Computed values

interstitial H in amorphous InGaZnO4 (cooled at 3 K/ps), 168-atom sample no. 1, Fermi level at the conduction band minimum, against ½H2
functional: HSE06 (relaxed in HSE06)
remark: a learned potential made the glass; the activation energy is too high, to judge by measurements; corrected for the glass's own relaxation
ΔEf(min) + ΔEm(long-range) for charge state +1: 0.45 eV

clean (0001) surface of ruthenium, reaction Hf(NMe2)4 → C8H23HfN4* + H* (by C-H scission; Hf(NMe2)4 = tetrakis(dimethylamido)hafnium) at a full inhibitor layer of methoxytrimethylsilane (bound by SiMe3(OMe) → SiC4H11O* + ½ H2; 2.5 per nm²), simulation cell cross-section 1.57 nm²
functional: r²SCAN+rVV10
Bader net atomic charge of the reacting Ru at the saddle point: 0.02 e
Bader net atomic charge of the reacting C at the saddle point: 0.48 e
Bader net atomic charge of the reacting H at the saddle point: -0.17 e

Mo(110)-(2×1) with 0.5 ML of O in threefold hollow sites, surface Mo atom (bonded to 2 O and 10 Mo, and to Cl of the adsorbate; 1.1 Å below the adsorbate-free surface's top heavy atom; one of 2 alike) beside intact adsorbed TaCl5, adsorbed at an areal density of 0.89/nm²
functional: r²SCAN+rVV10
remark: at best metastable, as a reacted form is lower
minimum bond distance r_min(Mo–O): 2.04 Å
longest Mo–O bond: 2.25 Å
smallest bond length d(Mo–Mo): 2.63 Å
longest Mo-Mo bond distance: 3.17 Å
substrate–adsorbate bond distance d(Mo–Cl): 2.60 Å

hydroxylated α-Al2O3(0001), with 15.3 bridging OH per nm², C atom (in C6H16HfN2; bonded to 3 H and C; one of 2 alike) of the adsorbed product of the step O-H* + O-Hf(NEtMe)3* → (O)2Hf(NEtMe)2* + HNEtMe (earlier: Hf(NEtMe)4 binds at O-H and loses NEtMe as HNEtMe), coverage 0.73 per nm²
functional: r²SCAN ΔSCF on r²SCAN+rVV10 geometries
remark: its lab check passed, but had no case like this; the product may have lower forms
BE(C 1s) relative to E_vac of the surface prior to adsorption (single-line experimental calibration): 288.90 eV

freestanding HfO2 membrane with (001) faces and 6 cation layers, derived from the monoclinic P21/c polymorph, H2O uptake: 2 per 26 Å² per face
functional: r²SCAN+rVV10
remark: not checked against measurements
average Bader charge per cation in cation layer 1 from each surface, both sides averaged: 2.65 e
average Bader charge per cation in cation layer 2 from each surface, both sides averaged: 2.65 e
average Bader charge per cation in cation layer 3 from each surface, both sides averaged: 2.65 e

TS geometry for migration of atomic hydrogen into Ir(111), the most weakly bound atom of an adsorbed layer of 15.5 H atoms/nm² (9 per cell), with the others left on the surface, between its most stable site up to 2.15 Å deep and that 2.15 to 4.3 Å deep
functional: rev-vdW-DF2
frozen-host vibration frequency of the hydrogen atom for the softer of its two modes transverse to the path: 1699 cm⁻¹
H vib. freq. (fixed host, higher of 2 modes ⊥ to path): 1716 cm⁻¹

SiO2 in P3121, α-quartz structure, in uniaxial strain normal to (11-20), lateral lattice held
functional: HSE06 on r²SCAN geometries
remark: on a coarse k-mesh that may miss the band edges
band-gap energy at the highest point of the r2SCAN stress–strain curve: 4.38 eV

the gas-phase dissociative ionization e⁻ + Ag(C2H4) → Ag⁺ + C2H4 + 2 e⁻
functional: CCSD(T)//ωB97X-D3(BJ)
remark: not checked against measurements
0 K thermochemical threshold energy: 7.65 eV

Sr2Cu6P5 in I4/mmm, r²SCAN geometry
functional: r²SCAN
G/A (ballistic) across (001): 0.196 ×10¹⁵ S/m²
G/A (ballistic) across (100): 0.263 ×10¹⁵ S/m²
G/A (ballistic) across (110): 0.256 ×10¹⁵ S/m²
G/A (ballistic) across (101): 0.264 ×10¹⁵ S/m²
G/A (ballistic) across (111): 0.256 ×10¹⁵ S/m²

K (single atom) / free-standing pristine hexagonal SiO2 bilayer
functional: HSE06+rVV10 on r²SCAN+rVV10 geometries
remark: the same calculation in r2SCAN+rVV10 missed its lab check
binding energy at the global-minimum site with respect to the free atom, positive if bound: 0.45 eV
ETS − E_free atom for penetration through the sheet: 0.69 eV

gas-phase reaction RhCl2 → RhCl + Cl
functional: ωB97M-V//PBE0-D3(BJ)
remark: not checked against measurements; unsure, as CCSD(T) disagrees; spin-orbit coupling is treated only roughly
bond strength as the dissociation enthalpy at T = 298 K: 301.6 kJ mol⁻¹
Gibbs free energy of reaction at 298 K and 1 bar: 265 kJ mol⁻¹
Gibbs free energy of reaction at 500 K and 1 bar: 239 kJ mol⁻¹
Gibbs free energy of reaction at 700 K and 1 bar: 212 kJ mol⁻¹

nickel monoaluminide in Pm-3m, (3 3 -1) facet, unreconstructed stepped surface with (110) terraces, edge termination favoured by PBEsol at midpoint chemical potentials, minimum coordination number 7 (on Al), Al-enriched by 0.5 atoms per period vs. bulk and terraces
functional: LDA on rescaled PBEsol geometries
remark: not checked against measurements
surface formation energy (chemical potentials midway between the pure elements' limits): 2.05 J m-2

Pca2₁ ZrO2 with 18.8% Ce on the cation sites, unstressed, one Zr26Ce6O64 special quasi-random structure, single-domain, long axis labelled 1, positive 3 along the polarization relative to the fluorite parent phase
functional: r²SCAN+rVV10
remark: not checked against measurements
elastic stiffness coefficient c11 (Voigt notation): 335 GPa
elastic stiffness coefficient c22 (Voigt notation): 383 GPa
elastic stiffness coefficient c33 (Voigt notation): 376 GPa
elastic stiffness coefficient c23 (Voigt notation): 139 GPa
elastic stiffness coefficient c13 (Voigt notation): 118 GPa
elastic stiffness coefficient c12 (Voigt notation): 143 GPa

GaSb in F-43m, interstitial Li at the antiphase boundary on (110), charge +1
functional: r²SCAN (VASP)
remark: not checked against measurements
minimum segregation energy over the fault sites (E_seg < 0 when bound): 0.011 eV
segregation energy at the lowest-energy site near the fault (negative = bound): -0.043 eV

bare TiN(100) surface, butanal adsorbed, simulation cell cross-section 1.16 nm²
functional: transition-state theory on r²SCAN+rVV10
remark: not checked against measurements
activation energy of non-dissociative desorption at 250 °C (Arrhenius): 1.53 eV
log10 of the frequency factor for molecular desorption in s⁻¹ at 250 °C: 18.6
decadic logarithm of the molecular desorption rate constant in s⁻¹ at 150 °C: 0.4
decadic logarithm of the molecular desorption rate constant in s⁻¹ at 250 °C: 3.9
decadic logarithm of the molecular desorption rate constant in s⁻¹ at 350 °C: 6.2
decadic logarithm of the molecular desorption rate constant in s⁻¹ at 450 °C: 7.9

gas-phase reaction Zr(MeCp)2Me(OMe) + H2O → Zr(MeCp)Me(OH)(OMe) + MeCpH
functional: transition-state theory on r²SCAN-D4//PBE0-D3(BJ)
remark: not checked against measurements; the barrier from the reactants' complex may be much higher
lg(k′/s⁻¹) at 200 °C and 100 Pa coreactant partial pressure, pseudo-first-order: -4.9
lg(k′/s⁻¹) at 300 °C and 100 Pa coreactant partial pressure, pseudo-first-order: -3.7
lg(k′/s⁻¹) at 400 °C and 100 Pa coreactant partial pressure, pseudo-first-order: -2.8